Relaxed structures from a DFT study of these cases:
- W on Ga's site with added F near the interface of amorphous HfO2 on amorphous InGaZnO4
- W on Ga's site near the interface of amorphous HfO2 on amorphous InGaZnO4

They can include metastable forms and reference structures, such as a clean host or a free molecule. Learned potentials proposed many of the starting structures, and made any amorphous part.

A periodic cell (FGa19Hf40In20O160WZn20, charge +1, net moment 1 μB), relaxed in HSE06:
261
Lattice="11 0 0 0 11 0 0 0 26.3517" pbc="T T T"
O 7.959 1.018 0.055
O 6.118 8.385 0.074
In 1.779 9.302 0.23
O 4.415 5.71 0.434
O 5.248 0.067 0.472
Ga 0.915 4.329 0.711
O 3.486 8.262 0.669
O 10.422 5.576 0.831
In 9.601 2.124 0.898
Zn 5.283 2.004 1.012
O 0.254 7.945 1.116
O 7.698 9.744 1.509
Zn 7.034 7.473 1.563
O 7.235 5.399 1.679
In 4.895 9.544 1.803
In 9.75 9.534 1.844
O 0.797 10.27 1.835
In 1.928 1.019 1.891
Zn 7.326 0.565 2.043
O 0.834 2.836 1.982
O 1.885 5.369 1.969
O 3.694 2.123 2.183
Ga 9.055 5.48 2.18
In 3.683 6.586 2.199
O 8.838 7.418 2.281
O 6.674 2.384 2.379
Ga 0.701 6.761 2.467
O 9.32 0.82 2.618
O 9.289 3.636 2.6
O 5.413 7.724 2.744
O 3.254 10.424 2.796
Zn 2.978 3.751 2.857
Zn 6.248 4.184 2.889
O 2.031 7.812 3.124
O 4.549 4.845 3.432
O 5.897 10.815 3.364
Ga 1.684 9.606 3.537
O 10.505 5.9 3.603
Zn 4.287 0.907 3.678
Zn 8.21 2.435 3.84
In 0.147 3.83 3.77
O 10.349 9.257 3.902
O 1.261 0.593 4.059
In 10.231 0.337 4.543
O 7.712 5.956 4.531
In 9.153 7.569 4.479
O 2.033 3.99 4.553
In 5.859 7.151 4.695
Ga 6.894 10.349 4.801
O 3.755 6.816 4.875
O 6.823 3.248 5.032
O 7.33 8.621 4.959
O 10.201 2.597 5.121
O 8.212 0.65 5.184
O 3.783 1.683 5.361
O 2.128 9.434 5.394
In 3.688 4.815 5.478
Ga 7.291 4.788 5.888
In 2.062 0.607 6.032
Zn 5.471 2.15 6.017
Ga 3.047 7.99 6.042
O 6.014 0.08 6.266
O 5.673 5.599 6.275
O 9.929 7.466 6.438
O 0.007 10.697 6.427
O 4.774 8.469 6.67
Zn 0.43 8.744 6.66
Ga 10.627 2.988 6.868
Ga 7.752 0.955 7.033
O 1.841 7.358 7.249
O 0.099 4.703 7.273
O 8.347 4.837 7.402
Ga 4.897 10.146 7.378
O 1.009 1.889 7.51
O 3.338 4.465 7.487
Ga 9.794 6.013 7.502
O 9.192 2.135 7.725
O 6.474 2.208 7.696
Zn 5.605 6.974 7.659
O 3.192 10.762 7.682
Zn 1.758 5.551 7.943
O 8.482 10.527 7.932
In 10.415 0.299 8.335
O 7.202 7.242 8.668
O 0.661 9.439 8.727
In 7.822 3.407 8.938
O 5.823 10.38 8.938
Zn 2.058 2.299 9.03
Ga 4.229 4.574 9.168
O 4.531 6.462 9.173
In 7.69 9.13 9.163
Ga 2.368 10.051 9.206
O 10.325 6.477 9.254
Zn 5.439 1.468 9.365
O 3.908 2.765 9.553
Ga 10.981 8.149 9.87
O 6.112 4.491 9.954
O 2.389 5.43 9.954
O 3.612 8.927 9.965
O 2.028 0.535 10.159
O 9.995 0.807 10.242
O 7.079 1.958 10.303
Ga 3.202 7.116 10.45
O 9.396 8.847 10.41
In 6.304 6.606 10.533
O 8.977 3.882 10.706
Ga 5.059 9.888 10.66
O 1.326 2.834 10.81
Ga 9.623 5.602 10.755
O 1.42 7.859 11.005
O 6.51 8.817 10.996
O 4.742 0.611 11.056
In 8.306 0.742 11.368
Zn 0.54 0.906 11.37
Ga 1.639 4.508 11.449
In 3.262 1.956 11.541
O 8.172 6.413 11.51
Zn 6.721 3.437 11.681
O 4.514 6.712 11.783
O 0.042 5.339 11.891
O 3.304 4.046 12.212
In 8.682 8.322 12.343
O 0.581 10.099 12.542
In 9.644 3.32 12.737
F 3.242 9.285 12.822
O 8.551 10.32 12.763
O 7.761 2.122 12.906
W 1.323 8.538 12.947
O 10.645 1.576 12.994
Ga 4.363 5.314 12.978
O 6.085 4.531 13.191
O 10.592 7.65 13.264
O 2.531 1.289 13.355
O 2.141 6.774 13.402
O 5.574 10.85 13.534
O 0.83 3.918 13.728
O 7.288 7.788 13.722
Zn 10.027 10.887 13.85
O 9.201 4.899 13.941
Zn 7.478 5.938 13.867
Zn 5.934 9.02 13.918
Hf 0.254 5.813 14.143
Zn 3.696 10.914 14.124
Hf 6.793 1.119 14.598
Hf 1.137 2.127 14.556
O 4.309 5.572 14.818
O 1.678 8.754 14.871
O 8.464 0.211 15.261
O 5.038 2.153 15.313
Hf 3.139 7.268 15.337
O 0.308 0.275 15.446
O 4.839 8.409 15.43
O 10.222 2.686 15.544
O 7.474 2.916 15.53
Hf 5.714 4.111 15.524
O 1.657 5.878 15.735
O 7.183 5.47 15.844
O 10.195 5.984 15.912
O 3.051 10.843 15.977
O 2.207 2.716 16.083
Hf 8.996 4.323 16.084
O 5.992 10.882 16.098
Hf 9.647 1.054 16.539
Hf 1.266 9.784 16.712
Hf 4.473 0.963 16.912
O 7.614 7.867 16.946
Hf 6.052 9.093 17.084
O 2.487 7.939 17.186
O 10.825 8.232 17.181
O 5.374 4.339 17.434
Hf 0.608 6.377 17.396
O 10.972 4.183 17.555
O 10.318 10.581 17.761
Hf 1.826 3.338 17.874
O 8.352 4.593 17.959
Hf 6.796 6.083 18.08
O 5.184 7.542 18.078
O 5.978 1.569 18.185
Hf 9.046 8.659 18.201
O 9.213 1.908 18.3
O 3.497 2.198 18.407
O 7.538 10.05 18.408
O 4.813 10.195 18.438
O 2.128 10.324 18.401
O 2.153 5.269 18.565
O 0.93 1.908 18.904
Hf 3.508 8.555 19.044
Hf 5.323 3.267 19.248
Hf 9.855 3.695 19.229
O 10.605 6.113 19.276
O 8.171 7.13 19.263
Hf 9.938 0.417 19.674
O 5.896 5.3 19.724
O 1.672 7.819 19.74
Hf 6.393 0.333 19.806
Hf 2.613 0.777 19.849
O 10.036 9.149 19.947
O 6.897 2.522 20.317
Hf 1.393 5.83 20.383
O 4.63 1.273 20.485
O 8.692 4.682 20.494
O 0.486 4.05 20.651
O 4.278 7.627 20.692
O 3.047 9.916 20.66
O 8.245 0.09 20.755
O 0.645 0.164 20.767
O 9.791 2.183 20.758
O 4.183 3.848 20.81
Hf 9.274 6.547 20.924
Hf 0.805 9.11 21.128
O 2.343 2.034 21.461
O 6.08 9.937 21.462
Hf 4.71 5.738 21.574
O 0.16 7.016 21.746
Hf 7.623 3.605 21.846
Hf 0.447 2.305 21.897
O 8.035 7.789 21.885
O 2.572 5.923 21.986
O 6.538 5.246 22.284
Hf 4.258 9.209 22.287
Hf 7.998 9.751 22.346
Hf 4.205 2.35 22.363
O 2.141 8.658 22.631
O 10.165 9.537 22.581
O 8.938 5.489 22.832
O 4.084 0.215 22.868
O 6.236 2.469 22.955
O 5.15 7.391 23.107
O 4.202 4.301 23.221
O 8.816 2.847 23.301
O 0.638 0.849 23.468
O 0.48 3.437 23.541
Hf 1.59 6.932 23.465
Hf 7.281 6.725 23.574
O 8.571 0.102 23.969
O 7.326 8.773 24.073
O 3.337 2.122 24.331
Hf 9.74 4.406 24.396
Hf 10.449 10.43 24.387
O 4.024 9.254 24.518
O 6.18 0.305 24.584
Hf 7.392 1.965 24.595
O 0.125 6.023 24.573
O 2.996 6.326 24.708
Hf 4.184 0.228 24.884
O 5.942 5.835 24.899
O 0.665 8.628 24.896
Hf 1.263 2.053 25.011
Hf 4.042 4.336 25.181
O 8.558 6.348 25.212
Hf 4.623 7.402 25.331
O 8.278 3.591 25.627
O 5.606 3.078 25.777
Hf 7.323 10 25.768
O 10.861 0.783 25.935
O 10.788 3.299 25.934
Hf 10.207 7.279 25.85
O 9.354 9.245 25.883
O 2.294 3.693 26.003
O 2.43 0.366 26.111
Zn 6.851 4.767 26.252

A periodic cell (FGa19Hf40In20O160WZn20, net moment 2 μB), relaxed in HSE06:
261
Lattice="11 0 0 0 11 0 0 0 26.3517" pbc="T T T"
O 7.968 1.023 0.046
O 6.124 8.378 0.064
In 1.783 9.294 0.231
O 4.412 5.707 0.425
O 5.249 0.061 0.462
Ga 0.902 4.325 0.707
O 3.493 8.259 0.662
O 10.402 5.559 0.806
In 9.615 2.113 0.913
Zn 5.287 2.002 1.017
O 0.266 7.928 1.108
O 7.691 9.749 1.5
Zn 7.033 7.471 1.565
O 7.232 5.397 1.682
In 4.896 9.545 1.804
In 9.747 9.534 1.846
O 0.796 10.261 1.822
In 1.922 1.014 1.896
O 0.813 2.824 1.966
O 1.879 5.364 1.955
Zn 7.334 0.567 2.05
O 3.688 2.12 2.172
Ga 9.054 5.479 2.176
In 3.691 6.577 2.205
O 8.845 7.425 2.258
O 6.685 2.384 2.365
Ga 0.712 6.762 2.472
O 9.333 0.792 2.606
O 9.286 3.63 2.598
O 5.416 7.728 2.741
O 3.25 10.421 2.787
Zn 2.985 3.748 2.858
Zn 6.266 4.18 2.926
O 2.043 7.812 3.116
O 4.547 4.849 3.412
O 5.892 10.818 3.357
Ga 1.679 9.604 3.541
O 10.502 5.899 3.589
Zn 4.28 0.904 3.68
In 0.146 3.826 3.77
Zn 8.217 2.439 3.859
O 10.367 9.248 3.895
O 1.258 0.589 4.049
In 10.23 0.33 4.549
O 2.032 3.997 4.542
O 7.714 5.965 4.514
In 9.159 7.57 4.479
In 5.858 7.169 4.704
Ga 6.889 10.36 4.799
O 3.752 6.81 4.872
O 7.341 8.635 4.942
O 6.807 3.275 5.004
O 10.195 2.594 5.118
O 8.206 0.668 5.17
O 3.773 1.688 5.353
O 2.135 9.433 5.391
In 3.7 4.805 5.479
Ga 7.296 4.802 5.882
In 2.058 0.611 6.035
Zn 5.455 2.173 6.021
Ga 3.05 7.987 6.043
O 6.008 0.09 6.26
O 5.681 5.614 6.275
O 9.934 7.473 6.437
O 0.01 10.697 6.428
O 4.782 8.472 6.659
Zn 0.434 8.748 6.673
Ga 10.622 2.997 6.869
Ga 7.747 0.964 7.03
O 0.103 4.713 7.263
O 1.847 7.369 7.259
O 8.351 4.844 7.394
Ga 4.897 10.15 7.375
O 1.003 1.894 7.514
O 3.339 4.468 7.492
Ga 9.796 6.02 7.505
O 9.189 2.141 7.726
O 6.47 2.219 7.688
Zn 5.618 6.983 7.666
O 3.191 10.765 7.685
Zn 1.761 5.556 7.941
O 8.483 10.528 7.913
In 10.408 0.31 8.339
O 7.215 7.247 8.679
O 0.658 9.447 8.738
In 7.818 3.421 8.937
O 5.821 10.383 8.938
Zn 2.055 2.311 9.03
Ga 4.233 4.58 9.169
O 4.533 6.475 9.176
In 7.698 9.141 9.171
Ga 2.366 10.06 9.21
O 10.332 6.478 9.261
Zn 5.429 1.47 9.356
O 3.903 2.768 9.559
Ga 10.985 8.15 9.878
O 6.102 4.502 9.969
O 2.393 5.436 9.961
O 3.607 8.935 9.978
O 2.026 0.54 10.174
O 9.969 0.808 10.254
O 7.063 1.974 10.3
O 9.4 8.843 10.43
In 6.309 6.612 10.538
Ga 3.208 7.122 10.453
O 8.987 3.883 10.706
Ga 5.062 9.89 10.661
O 1.32 2.839 10.817
Ga 9.629 5.604 10.762
O 1.421 7.858 11.021
O 6.51 8.819 11.014
O 4.752 0.614 11.068
In 8.248 0.694 11.344
Zn 0.52 0.92 11.363
Ga 1.644 4.512 11.449
In 3.26 1.952 11.541
O 8.175 6.404 11.538
Zn 6.687 3.421 11.678
O 4.516 6.718 11.795
O 0.049 5.342 11.905
O 3.306 4.045 12.218
In 8.686 8.321 12.359
O 0.585 10.105 12.555
In 9.616 3.299 12.712
F 3.245 9.281 12.836
O 8.546 10.318 12.787
O 7.75 2.099 12.901
O 10.663 1.587 13.013
Ga 4.363 5.315 12.979
W 1.322 8.541 12.952
O 6.083 4.519 13.204
O 10.598 7.65 13.282
O 2.542 1.29 13.367
O 2.146 6.777 13.419
O 5.576 10.839 13.545
O 0.863 3.924 13.747
O 7.297 7.779 13.744
Zn 7.493 5.924 13.838
Zn 10.032 10.896 13.845
O 9.213 4.877 13.943
Zn 5.933 9.003 13.903
Hf 0.262 5.806 14.141
Zn 3.699 10.908 14.125
Hf 6.799 1.111 14.594
Hf 1.146 2.134 14.555
O 4.312 5.572 14.822
O 1.678 8.754 14.881
O 8.466 0.21 15.275
O 5.044 2.155 15.308
Hf 3.14 7.264 15.337
O 4.839 8.409 15.431
O 0.313 0.273 15.456
O 7.481 2.913 15.527
Hf 5.723 4.113 15.514
O 10.233 2.686 15.558
O 1.665 5.872 15.747
O 7.19 5.469 15.84
O 10.2 5.981 15.914
O 3.059 10.836 15.984
O 2.225 2.698 16.097
Hf 9.001 4.32 16.078
O 5.989 10.887 16.107
Hf 9.655 1.052 16.541
Hf 1.269 9.783 16.711
Hf 4.47 0.976 16.902
O 7.612 7.867 16.947
Hf 6.048 9.095 17.08
O 2.487 7.938 17.192
O 10.824 8.232 17.183
O 5.38 4.337 17.43
Hf 0.61 6.378 17.396
O 10.979 4.184 17.561
O 10.318 10.578 17.769
Hf 1.831 3.337 17.877
O 8.356 4.592 17.956
Hf 6.798 6.081 18.072
O 5.183 7.54 18.076
O 5.976 1.569 18.185
Hf 9.045 8.659 18.2
O 9.216 1.906 18.303
O 3.502 2.201 18.416
O 7.54 10.05 18.409
O 4.818 10.191 18.448
O 2.131 10.322 18.404
O 2.159 5.27 18.57
O 0.935 1.906 18.905
Hf 3.51 8.555 19.043
Hf 5.328 3.27 19.247
Hf 9.856 3.694 19.227
O 10.606 6.114 19.277
O 8.171 7.127 19.26
Hf 9.936 0.416 19.677
O 5.896 5.302 19.719
O 1.671 7.819 19.742
Hf 6.389 0.329 19.802
Hf 2.615 0.776 19.849
O 10.033 9.144 19.949
O 6.9 2.525 20.314
Hf 1.393 5.83 20.384
O 4.633 1.27 20.488
O 8.691 4.682 20.489
O 0.487 4.051 20.65
O 4.277 7.625 20.69
O 3.047 9.915 20.662
O 8.243 0.091 20.755
O 0.645 0.162 20.765
O 9.792 2.184 20.759
O 4.185 3.847 20.808
Hf 9.274 6.546 20.922
Hf 0.805 9.109 21.128
O 2.344 2.033 21.46
O 6.08 9.933 21.461
Hf 4.71 5.738 21.574
O 0.158 7.015 21.746
Hf 7.629 3.605 21.847
Hf 0.448 2.307 21.899
O 8.036 7.787 21.883
O 2.571 5.924 21.985
O 6.538 5.244 22.279
Hf 4.259 9.208 22.288
Hf 7.999 9.75 22.345
Hf 4.207 2.349 22.363
O 2.14 8.658 22.63
O 10.166 9.535 22.578
O 8.935 5.482 22.825
O 4.085 0.214 22.867
O 6.239 2.471 22.951
O 5.15 7.388 23.102
O 4.201 4.3 23.218
O 8.822 2.842 23.299
O 0.636 0.848 23.463
O 0.483 3.439 23.538
Hf 1.587 6.934 23.467
Hf 7.279 6.724 23.573
O 8.574 0.099 23.963
O 7.324 8.774 24.067
O 3.336 2.122 24.327
Hf 9.734 4.409 24.4
Hf 10.449 10.426 24.388
O 4.029 9.253 24.512
O 6.181 0.309 24.578
Hf 7.396 1.968 24.595
O 0.122 6.023 24.569
O 2.995 6.326 24.702
Hf 4.184 0.228 24.884
O 5.942 5.833 24.895
O 0.665 8.624 24.892
Hf 1.262 2.046 25.01
Hf 4.035 4.334 25.18
O 8.557 6.354 25.198
Hf 4.625 7.399 25.332
O 8.258 3.608 25.608
O 5.596 3.074 25.774
Hf 7.32 10.002 25.767
O 10.864 0.772 25.929
O 10.777 3.285 25.923
Hf 10.204 7.278 25.852
O 9.353 9.243 25.879
O 2.283 3.695 25.993
O 2.43 0.363 26.101
Zn 6.83 4.762 26.265

A periodic cell (Ga20Hf40In20O160Zn20), relaxed in r2SCAN:
260
Lattice="11 0 0 0 11 0 0 0 26.3517" pbc="T T T"
O 7.924 1.006 0.038
O 6.11 8.363 0.073
In 1.767 9.289 0.24
O 4.435 5.693 0.438
O 5.215 0.072 0.464
Ga 0.91 4.332 0.721
O 3.489 8.249 0.676
In 9.559 2.155 0.881
O 10.4 5.579 0.878
Zn 5.273 2.01 1.005
O 0.247 7.95 1.113
O 7.651 9.76 1.515
Zn 7.025 7.497 1.59
O 7.221 5.417 1.69
In 4.882 9.563 1.824
In 9.731 9.575 1.845
O 0.785 10.288 1.837
In 1.918 1.039 1.905
Zn 7.305 0.586 2.045
O 0.807 2.852 1.996
O 1.881 5.377 1.974
O 3.696 2.15 2.193
Ga 9.032 5.508 2.241
In 3.684 6.595 2.218
O 6.679 2.421 2.337
O 8.836 7.459 2.284
Ga 0.694 6.774 2.474
O 9.304 0.829 2.61
O 9.264 3.654 2.648
O 5.412 7.75 2.774
O 3.237 10.441 2.826
Zn 2.98 3.762 2.909
Zn 6.223 4.208 2.914
O 2.02 7.834 3.133
O 5.881 10.869 3.386
O 4.529 4.889 3.456
O 10.494 5.936 3.636
Ga 1.641 9.624 3.574
Zn 4.259 0.929 3.712
Zn 8.162 2.464 3.843
In 0.142 3.855 3.793
O 10.377 9.312 3.912
O 1.258 0.642 4.076
O 7.707 6.035 4.521
In 9.171 7.632 4.507
In 10.222 0.407 4.572
O 2.03 4.038 4.59
In 5.844 7.246 4.761
Ga 6.874 10.429 4.843
O 3.732 6.874 4.933
O 6.777 3.341 4.98
O 7.348 8.706 4.975
O 8.193 0.75 5.198
O 10.244 2.651 5.197
O 3.76 1.754 5.369
O 2.105 9.474 5.429
In 3.684 4.864 5.545
Ga 7.294 4.856 5.876
Zn 5.434 2.225 6.045
In 2.046 0.663 6.083
Ga 3.049 8.057 6.118
O 5.997 0.15 6.311
O 5.677 5.66 6.315
O 9.966 7.557 6.457
O 10.992 10.772 6.463
O 4.797 8.539 6.707
Zn 0.442 8.831 6.76
Ga 10.671 3.09 6.942
Ga 7.743 1.053 7.072
O 0.109 4.806 7.413
O 8.367 4.956 7.375
O 1.862 7.46 7.369
Ga 4.9 10.215 7.472
O 1.035 1.96 7.604
O 3.32 4.533 7.563
Ga 9.805 6.143 7.572
O 9.21 2.223 7.748
O 6.48 2.345 7.654
Zn 5.584 7.02 7.724
O 3.16 10.78 7.713
O 8.461 10.638 8.008
Zn 1.774 5.65 8.078
In 10.415 0.411 8.387
O 7.2 7.354 8.695
O 0.646 9.575 8.807
In 7.816 3.533 8.895
O 5.752 10.521 9.045
Zn 2.028 2.315 9.194
Ga 4.222 4.603 9.248
O 4.502 6.518 9.236
O 10.281 6.718 9.313
In 7.552 9.284 9.257
Ga 2.408 10.075 9.28
Zn 5.465 1.467 9.487
O 3.935 2.764 9.61
O 6.11 4.561 9.985
Ga 10.922 8.385 10.042
O 2.397 5.473 10.077
O 3.662 8.99 10.064
O 7.18 2.015 10.216
O 2.17 0.537 10.317
O 10.159 0.946 10.33
Ga 3.154 7.209 10.549
O 9.296 9.086 10.546
O 8.996 4.04 10.602
In 6.299 6.697 10.56
Ga 9.611 5.767 10.769
O 1.343 2.848 10.949
O 1.398 7.984 11.08
O 6.489 8.862 11.087
Ga 4.928 9.923 11.181
In 8.395 0.783 11.31
O 5.021 0.765 11.367
Zn 0.653 0.618 11.574
Zn 6.785 3.464 11.628
Ga 1.676 4.52 11.585
O 8.164 6.526 11.594
In 3.35 1.951 11.671
O -0.001 5.325 11.898
O 4.525 6.795 11.86
O 3.39 4.031 12.254
In 9.852 3.364 12.511
In 8.602 8.517 12.487
O 0.209 9.989 12.606
O 7.883 2.263 12.808
Ga 4.431 5.33 12.945
O 4.296 9.547 12.897
O 8.06 10.578 12.929
Ga 1.05 8.392 12.986
O 10.635 1.555 13.059
O 6.181 4.601 13.128
O 2.439 1.103 13.347
O 2.039 6.75 13.426
O 10.382 7.554 13.388
O 0.924 3.918 13.658
Zn 7.664 5.923 13.695
Zn 5.604 8.506 13.722
O 9.244 4.792 13.944
O 7.27 7.757 13.855
Zn 10.027 10.819 13.866
Hf 0.229 5.818 14.144
Zn 3.226 10.468 14.179
Hf 7.104 1.128 14.454
Hf 1.164 2.114 14.529
O 5.241 2.135 14.681
O 1.907 8.916 14.734
O 4.359 5.563 14.779
O 8.652 0.123 15.326
Hf 5.766 4.048 15.303
Hf 3.098 7.21 15.258
O 0.459 0.311 15.533
O 7.607 2.77 15.53
O 4.788 8.349 15.495
O 10.368 2.687 15.599
O 5.955 10.914 15.734
O 1.679 5.803 15.757
O 7.169 5.362 15.922
O 10.207 5.975 15.945
O 2.445 2.623 15.977
Hf 9.097 4.27 16.07
O 3.163 10.902 16.089
Hf 4.504 1.344 16.511
Hf 9.793 1.047 16.591
Hf 1.364 9.777 16.695
O 7.68 8.005 16.831
O 4.917 3.543 16.983
Hf 6.052 9.166 16.951
O 2.503 7.868 17.15
O 10.89 8.236 17.106
Hf 0.673 6.379 17.41
O 0.092 4.179 17.526
Hf 1.949 3.332 17.764
O 10.428 10.569 17.813
O 8.524 4.6 17.934
Hf 6.992 6.173 17.931
O 5.894 1.366 18.035
O 5.305 7.481 17.968
Hf 9.122 8.728 18.105
O 9.252 1.905 18.314
O 7.694 10.175 18.329
O 3.453 2.049 18.382
O 2.182 10.213 18.419
O 2.244 5.214 18.594
O 5.004 9.94 18.594
O 0.957 1.979 18.848
Hf 3.611 8.428 18.995
Hf 5.296 3.107 19.088
O 5.984 4.991 19.117
Hf 9.97 3.69 19.207
O 8.272 7.161 19.17
O 10.661 6.036 19.274
Hf 6.35 0.201 19.731
Hf 9.863 0.383 19.694
O 1.689 7.755 19.7
Hf 2.616 0.724 19.772
O 10.052 9.089 19.931
O 6.897 2.395 20.18
O 4.625 1.204 20.445
Hf 1.436 5.787 20.385
O 8.74 4.657 20.486
O 4.273 7.44 20.642
O 3.068 9.833 20.645
O 0.632 0.146 20.716
O 0.507 4.03 20.714
O 8.201 0.034 20.78
O 9.776 2.157 20.773
O 4.316 3.833 20.773
Hf 9.304 6.546 20.892
Hf 0.845 9.075 21.057
O 2.357 2.011 21.408
O 6.05 9.857 21.467
Hf 7.594 3.494 21.694
Hf 4.615 5.672 21.708
O 0.168 7.009 21.733
O 8.002 7.76 21.826
Hf 0.464 2.257 21.872
O 6.549 5.214 22.112
O 2.523 5.861 22.062
Hf 4.198 2.292 22.315
Hf 4.236 9.194 22.278
Hf 7.981 9.71 22.345
O 2.128 8.637 22.625
O 10.143 9.518 22.565
O 4.067 0.181 22.849
O 8.964 5.55 22.838
O 6.214 2.418 22.888
O 5.116 7.342 23.109
O 4.18 4.258 23.238
O 8.751 2.859 23.253
O 0.656 0.805 23.458
O 0.452 3.39 23.532
Hf 7.282 6.68 23.523
Hf 1.542 6.939 23.498
O 8.553 0.08 23.968
O 7.319 8.712 24.072
O 3.317 2.087 24.305
Hf 9.721 4.376 24.351
Hf 10.44 10.404 24.363
O 4.009 9.231 24.52
O 6.158 0.275 24.56
Hf 7.357 1.955 24.567
O 0.094 5.998 24.604
O 2.973 6.32 24.726
O 5.929 5.774 24.85
Hf 4.16 0.213 24.881
O 0.638 8.599 24.893
Hf 1.245 2.035 25.009
Hf 4.049 4.306 25.211
O 8.506 6.31 25.235
Hf 4.624 7.379 25.326
O 8.282 3.558 25.628
O 5.612 3.036 25.737
Hf 7.308 9.984 25.761
O 10.824 0.788 25.916
O 10.789 3.321 25.929
Hf 10.162 7.25 25.877
O 9.33 9.234 25.894
O 2.303 3.662 26.026
O 2.412 0.36 26.111
Zn 6.906 4.812 26.24
